First-principles data

HSE06 predicts that TiPdNiGa (F-43m) has a formation energy of -0.6 eV/atom.
r2SCAN+SOC predicts that rhombohedral Cd5SSe3Te (No. 160) (remark: doubtful: it includes the strain energy of another functional's geometry) has a formation energy of -0.6 eV/atom.
r2SCAN-L gives hexagonal Nb4VCN4 (No. 187) a formation energy of -1.1 eV/atom.
SCAN gives orthorhombic Ga2Al2As3P (No. 42) (remark: doubtful: it includes the strain energy of another functional's geometry) a formation energy of -0.5 eV/atom.
r2SCAN+D3(BJ)-ATM+SOC predicts that rhombohedral HfTeHBr (No. 160) has a formation energy of -1.1 eV/atom.
SG4 predicts that BaGa4Ge3 (P4/mmm) has a formation energy of -0.2 eV/atom.
SCAN predicts that tetragonal ZnInAlTe4 (No. 82) (remark: doubtful: it includes the strain energy of another functional's geometry) has a formation energy of -0.5 eV/atom.
HSE06 predicts that K2AcLaS4 (P2/m) (remark: doubtful: it includes the strain energy of another functional's geometry) has a formation energy of -2.1 eV/atom.
LDA predicts that orthorhombic ordered PbSe1.5S0.5 (No. 42) has a formation energy of -0.4 eV/atom.
HSE06 predicts that orthorhombic PtHg5 (No. 65) (remark: doubtful: it relaxed to a cell whose proportions differ from the given one's by over 8%) has a formation energy of 0.1 eV/atom.
BLYP gives tetragonal CaTaNO2 (No. 140) (remark: doubtful: it includes the strain energy of another functional's geometry) a formation energy of -2.5 eV/atom.
PBEsol gives rhombohedral CsLi2RhCl6 (No. 148) a formation energy of -1.5 eV/atom.
HSE06 predicts that tetragonal CrRh (No. 123) has a formation energy of 0.5 eV/atom.
PBEsol gives ScZn3GaS6 (R3m) a formation energy of -1.0 eV/atom.
MS-B86bl predicts that rhombohedral Sr2PtZn (No. 160) has a formation energy of -0.6 eV/atom.
AM05 predicts that tetragonal In2SbBi (No. 122) (remark: doubtful: it includes the strain energy of another functional's geometry) has a formation energy of 0.0 eV/atom.
HSE06 gives orthorhombic ordered W0.75Mo0.25 (No. 40) (remark: doubtful: it includes the strain energy of another functional's geometry) a formation energy of 0.1 eV/atom.
r2SCAN gives tetragonal TiMo2Cr (No. 123) a formation energy of 0.0 eV/atom.
MACE-MPA-0+D3(BJ) (machine-learned potential) predicts that MgHgZn2O4 (P3m1) has a formation energy of -1.5 eV/atom.
r2SCAN gives K2PbF6 (P-3m1) a formation energy of -2.6 eV/atom.
r2SCAN predicts that trigonal Co2Zn2Ge (No. 164) has a formation energy of 0.0 eV/atom.
r2SCAN predicts that tetragonal Au2CuPSe4 (No. 82) has a formation energy of 0.0 eV/atom.
SevenNet-0 (machine-learned potential) predicts that RbInC2O6 (R-3) has a formation energy of -1.6 eV/atom.
PBEsol predicts that Mg4As2O (I4/mmm) has a formation energy of -1.2 eV/atom.